First-principles data

gas-phase dissociative ionization e⁻ + SiH2(OMe)2 → SiH2(OMe)⁺ + OCH3 + 2 e⁻ | B2GP-PLYP-D3(BJ)//ωB97X-D3(BJ) (remark: not checked against measurements) | thermochemical threshold energy at 0 K 11.95 eV
gas-phase dissociative electron attachment e⁻ + TaCl3(OMe) → TaCl2(OMe)⁻ + Cl | PBE0-D3(BJ)//ωB97X-D3(BJ) (remark: not checked against measurements) | thermochemical threshold energy at 0 K 3.60 eV
the gas-phase dissociative electron attachment e⁻ + Mo(EtCp)(CO) → Mo(EtCp)⁻ + CO | B2GP-PLYP-D3(BJ)//ωB97X-D3(BJ) (remark: not checked against measurements; spin-contaminated) | thermochemical threshold energy at 0 K 1.69 eV
dissociative attachment of a free electron to SiClBr3 (gas phase, products SiClBr2⁻ and Br) | B2GP-PLYP-D3(BJ)//ωB97X-D3(BJ) (remark: not checked against measurements) | thermochemical threshold energy at 0 K 0.78 eV
the gas-phase dissociative electron attachment e⁻ + WF2(NH2) → WF(NH2)⁻ + F | r2SCAN-D4//ωB97X-D3(BJ) (remark: not checked against measurements; a ground state's spin is unsure) | thermochemical threshold energy at 0 K 5.27 eV
gas-phase dissociative electron attachment e⁻ + ZrCp2Cl → ZrCp2⁻ + Cl | B2GP-PLYP-D3(BJ)//ωB97X-D3(BJ) (remark: not checked against measurements) | thermochemical threshold energy at 0 K 4.96 eV
dissociative attachment of a free electron to IrF2(NH2) (gas phase, products IrF(NH2)⁻ and F) | B2GP-PLYP-D3(BJ)//ωB97X-D3(BJ) (remark: not checked against measurements) | thermochemical threshold energy at 0 K 1.90 eV
reaction MoCl(NH2)(g) + e⁻ → MoCl(g) + NH2⁻(g) | ωB97M-V//ωB97X-D3(BJ) (remark: not checked against measurements) | thermochemical threshold energy at 0 K 2.69 eV
the gas-phase dissociative ionization e⁻ + SnMe(OMe)3 → SnMe(OMe)2⁺ + OCH3 + 2 e⁻ | r2SCAN-D4//ωB97X-D3(BJ) (remark: not checked against measurements) | thermochemical threshold energy at 0 K 10.06 eV
gas-phase electron-impact dissociative ionization VI2 + e⁻ → I⁺ + VI + 2e⁻ | CCSD(T)//ωB97X-D3(BJ) (remark: not checked against measurements; includes a large, rough spin-orbit shift) | thermochemical threshold energy at 0 K 13.67 eV
gas-phase dissociative electron attachment e⁻ + WCl5(OMe2) → WCl4(OMe2)⁻ + Cl | ωB97M-V//ωB97X-D3(BJ) (remark: not checked against measurements; far from the other functionals) | thermochemical threshold energy at 0 K 0.56 eV
the gas-phase dissociative electron attachment e⁻ + RuS3 → RuS2⁻ + S | ωB97M-V//ωB97X-D3(BJ) (remark: not checked against measurements; unsure, as CCSD(T) disagrees; the double hybrid and the other functionals disagree; a ground state's spin is unsure) | thermochemical threshold energy at 0 K 0.97 eV
CF3CFCF2CF3⁺ (rearranged) + F + 2e⁻ channel in the electron ionization of gas-phase C4F10, parent molecule: decafluorobutane | ωB97M-V//ωB97X-D3(BJ) | thermochemical threshold energy at 0 K 14.28 eV
gas-phase dissociative electron attachment e⁻ + ZnH(NEtMe) → ZnH⁻ + NEtMe | r2SCAN-D4//ωB97X-D3(BJ) (remark: not checked against measurements) | thermochemical threshold energy at 0 K 2.06 eV
the gas-phase dissociative ionization e⁻ + nOctSH → CH3CH2CH2CH2CH2CH2CH2CHSH + H⁺ + 2 e⁻, parent molecule: 1-octanethiol | r2SCAN-D4//ωB97X-D3(BJ) (remark: not checked against measurements) | thermochemical threshold energy at 0 K 17.32 eV
reaction TaCl3Br(g) + e⁻ → TaCl3⁺(g) + Br(g) + 2e⁻ | ωB97M-V//ωB97X-D3(BJ) (remark: not checked against measurements) | thermochemical threshold energy at 0 K 11.21 eV
the gas-phase dissociative electron attachment e⁻ + IMe → C4H5N2 (SMILES C[N+]1=[C-][N]C=C1) + CH3⁻, parent molecule: 1,3-dimethylimidazol-2-ylidene | CCSD(T)//ωB97X-D3(BJ) (remark: not checked against measurements) | thermochemical threshold energy at 0 K 3.19 eV
the gas-phase dissociative ionization e⁻ + TaEtCl → TaEt⁺ (rearranged) + Cl + 2 e⁻ | r2SCAN-D4//ωB97X-D3(BJ) (remark: not checked against measurements; a ground state's spin is unsure) | thermochemical threshold energy at 0 K 11.74 eV
dissociative attachment of a free electron to SbOCl3 (gas phase, products SbOCl2⁻ and Cl) | ωB97M-V//ωB97X-D3(BJ) (remark: not checked against measurements) | thermochemical threshold energy at 0 K -1.45 eV
RhF2 + Cl⁻ channel of DEA to gaseous RhF2Cl | r2SCAN-D4//ωB97X-D3(BJ) (remark: not checked against measurements) | thermochemical threshold energy at 0 K -1.01 eV
F atom elimination upon electron attachment to isolated GaF3(C2H4) yielding GaF2(C2H4)⁻ as fragments held weakly together | ωB97M-V//ωB97X-D3(BJ) (remark: not checked against measurements) | thermochemical threshold energy at 0 K 2.61 eV
the gas-phase dissociative ionization e⁻ + AlS → Al⁺ + S + 2 e⁻ | CCSD(T)//ωB97X-D3(BJ) (remark: not checked against measurements) | thermochemical threshold energy at 0 K 10.07 eV
the gas-phase dissociative ionization e⁻ + SiMe2(NEtMe) → SiMe(NEtMe)⁺ + CH3 + 2 e⁻ | PBE0-D3(BJ)//ωB97X-D3(BJ) (remark: not checked against measurements) | thermochemical threshold energy at 0 K 9.43 eV
SiCl2Br + H⁻ channel of DEA to gaseous SiHCl2Br | B2GP-PLYP-D3(BJ)//ωB97X-D3(BJ) (remark: not checked against measurements) | thermochemical threshold energy at 0 K 3.23 eV
gas-phase ion-pair formation e⁻ + ZnCl(OiPr) → Zn(OiPr)⁺ + Cl⁻ + e⁻ | CCSD(T)//ωB97X-D3(BJ) (remark: not checked against measurements) | thermochemical threshold energy at 0 K 9.03 eV
gas-phase dissociative electron attachment e⁻ + GeCl2(NMe2)2 → GeCl(NMe2)2 + Cl⁻ | r2SCAN-D4//ωB97X-D3(BJ) (remark: not checked against measurements) | thermochemical threshold energy at 0 K 0.34 eV
the gas-phase ion-pair formation e⁻ + SnH3Me → SnH3⁺ + CH3⁻ + e⁻ | PBE0-D3(BJ)//ωB97X-D3(BJ) (remark: not checked against measurements) | thermochemical threshold energy at 0 K 10.54 eV
the gas-phase dissociative ionization e⁻ + InH3(SMe2) → InH3 + Me2S⁺ + 2 e⁻ | ωB97M-V//ωB97X-D3(BJ) (remark: not checked against measurements) | thermochemical threshold energy at 0 K 9.20 eV
dissociative attachment of a free electron to MoOClBr (gas phase, products MoOCl⁻ and Br) | PBE0-D3(BJ)//ωB97X-D3(BJ) (remark: not checked against measurements; a ground state's spin is unsure) | thermochemical threshold energy at 0 K 2.50 eV
gas-phase dissociative electron attachment e⁻ + TaMe3 → TaMe2 + CH3⁻ | CCSD(T)//ωB97X-D3(BJ) (remark: not checked against measurements; a ground state's spin is unsure; spin-contaminated) | thermochemical threshold energy at 0 K 3.05 eV
the gas-phase dissociative electron attachment e⁻ + SiEt2Cl → SiEt2 + Cl⁻ | r2SCAN-D4//ωB97X-D3(BJ) (remark: not checked against measurements) | thermochemical threshold energy at 0 K 0.55 eV
dissociative attachment of a free electron to SiH2ClI (gas phase, products SiHClI⁻ and H) | B2GP-PLYP-D3(BJ)//ωB97X-D3(BJ) (remark: not checked against measurements) | thermochemical threshold energy at 0 K 1.18 eV